First-principles data

Calculations on Pt5CdP (P4/mmm) with HSE06 hybrid DFT yield a formation energy of -0.51 eV/atom.
With optB88-vdW, we obtain for BaMgAg2Au (Imm2) a formation energy of -0.45 eV/atom.